Formula & Space group & observed & Theory & Result \\
\hline
downeyite (selenium dioxide) & - & a = 8.37, c = 5.06 Å (selenolite) & PBE0 & a 8.587 Å; unit-cell edge length c 5.076 Å \\
boron carbide (B$_{4}$C) & Cm & - & optB86b-vdW & a 8.776 Å; unit-cell parameter b 5.606 Å; unit-cell edge length c 5.053 Å; unit cell parameter beta 118.78 degrees \\